Calculated properties

GGA-PBEsol predicts that TiNiGeSi in Pmn2_1, #31 has a density of states N(E) averaged over approximately EF ± 0.2 eV of 0.324 states/eV per atom.